Calculated properties

At the PBEsol level, CoRu₄Ta₂Ti₃ in No. 99 (remark: without LO-TO splitting) shows a highest-frequency Γ mode without LO–TO splitting of 338 cm^-1.
At the PET-OMat-S (machine-learned potential) level, BiC₂GaSc₄ in No. 187 (remark: without LO-TO splitting) shows a highest-frequency Γ mode without LO–TO splitting of 518 cm^-1.
According to rVV10, Se₄TeZr in No. 12 (remark: without LO-TO splitting) has a highest-frequency Γ mode without LO–TO splitting of 220 cm^-1.
According to EAM (force field), Co₄Ti₅W in No. 123 (remark: without LO-TO splitting) has a highest-frequency Γ mode without LO–TO splitting of 267 cm^-1.
At the r²SCAN level, Ti3MnPd4 in P4/mmm (remark: without LO-TO splitting) shows a highest-frequency Γ mode without LO–TO splitting of 340 cm^-1.
At the PBEsol level, Al₃Pt₂Rh in No. 123 (remark: without LO-TO splitting) shows a highest-frequency Γ mode without LO–TO splitting of 356 cm^-1.
According to PBEsol, Mn2Al3Si2 in Cm (remark: without LO-TO splitting) has a highest-frequency Γ mode without LO–TO splitting of 487 cm^-1.
According to MACE-MPA-0 (machine-learned potential), RhSn₂ in No. 225 (remark: without LO-TO splitting) has a highest-frequency Γ mode without LO–TO splitting of 145 cm^-1.
According to PET-OMat-S+D3(BJ) (machine-learned potential), BrHIY in No. 160 (remark: without LO-TO splitting) has a highest-frequency Γ mode without LO–TO splitting of 1010 cm^-1.
At the r²SCAN level, Ga₁₂Mg in No. 204 (remark: without LO-TO splitting) shows a highest-frequency Γ mode without LO–TO splitting of 253 cm^-1.
At the PET-OMat-S (machine-learned potential) level, Pb₃S₂Se₂Sn in No. 123 (remark: without LO-TO splitting) shows a highest-frequency Γ mode without LO–TO splitting of 178 cm^-1.
According to SevenNet-l3i5 (machine-learned potential), Al₃CoCu in No. 160 (remark: without LO-TO splitting) has a highest-frequency Γ mode without LO–TO splitting of 336 cm^-1.
At the PBEsol level, Fe₅Si₄W in No. 123 (remark: without LO-TO splitting) shows a highest-frequency Γ mode without LO–TO splitting of 490 cm^-1.
At the MACE-MPA-0 (machine-learned potential) level, Mg3Au2Ag2 in R-3m (remark: without LO-TO splitting) shows a highest-frequency Γ mode without LO–TO splitting of 234 cm^-1.
At the PET-OMat-S (machine-learned potential) level, ordered TlBr₀.₈I₀.₂ in No. 12 (remark: without LO-TO splitting) shows a highest-frequency Γ mode without LO–TO splitting of 84 cm^-1.
At the PBEsol level, Al₃Hf₃NiPt₂ in No. 189 (remark: without LO-TO splitting) shows a highest-frequency Γ mode without LO–TO splitting of 306 cm^-1.
According to PBEsol, LaAuZn2 in Cmcm (remark: without LO-TO splitting) has a highest-frequency Γ mode without LO–TO splitting of 193 cm^-1.
According to PET-OMAD-S (machine-learned potential), Cd₂HgSe₂Te in No. 44 (remark: without LO-TO splitting) has a highest-frequency Γ mode without LO–TO splitting of 177 cm^-1.
According to PET-OMat-S (machine-learned potential), AuCu₂Sn₄ in No. 166 (remark: without LO-TO splitting) has a highest-frequency Γ mode without LO–TO splitting of 169 cm^-1.
At the EAM (force field) level, Al₃Co in No. 136 (remark: without LO-TO splitting) shows a highest-frequency Γ mode without LO–TO splitting of 469 cm^-1.
At the PBEsol level, BiLaTe in No. 62 (remark: without LO-TO splitting) shows a highest-frequency Γ mode without LO–TO splitting of 144 cm^-1.
According to PBEsol, Cu₅Ni₆Ta in No. 10 (remark: without LO-TO splitting) has a highest-frequency Γ mode without LO–TO splitting of 277 cm^-1.
At the PET-OMAD-S (machine-learned potential) level, In2Ga2PSb3 in R-3m (remark: without LO-TO splitting) shows a highest-frequency Γ mode without LO–TO splitting of 172 cm^-1.
At the SevenNet-l3i5 (machine-learned potential) level, Pt₂Sc₃ in No. 164 (remark: without LO-TO splitting) shows a highest-frequency Γ mode without LO–TO splitting of 222 cm^-1.
At the PBEsol level, Pt2CuGa in I4/mmm (remark: without LO-TO splitting) shows a highest-frequency Γ mode without LO–TO splitting of 216 cm^-1.
At the PET-OMAD-S (machine-learned potential) level, CuIrS₂ in No. 12 (remark: without LO-TO splitting) shows a highest-frequency Γ mode without LO–TO splitting of 429 cm^-1.
According to MACE-MPA-0 (machine-learned potential), GaMg₄Pt₂Si in No. 187 (remark: without LO-TO splitting) has a highest-frequency Γ mode without LO–TO splitting of 321 cm^-1.
According to PBEsol, NbPd₈Ti₂ in No. 12 (remark: without LO-TO splitting) has a highest-frequency Γ mode without LO–TO splitting of 257 cm^-1.
At the PET-OMat-S (machine-learned potential) level, Al₂Co₃Mo in No. 123 (remark: without LO-TO splitting) shows a highest-frequency Γ mode without LO–TO splitting of 374 cm^-1.
At the PBEsol level, NbNiP₂ in No. 194 (remark: without LO-TO splitting) shows a highest-frequency Γ mode without LO–TO splitting of 364 cm^-1.
At the PET-OMat-S (machine-learned potential) level, Co₃Fe₅NiPt in No. 99 (remark: without LO-TO splitting) shows a highest-frequency Γ mode without LO–TO splitting of 268 cm^-1.
According to PET-OMat-S (machine-learned potential), Fe₈Sn in No. 139 (remark: without LO-TO splitting) has a highest-frequency Γ mode without LO–TO splitting of 265 cm^-1.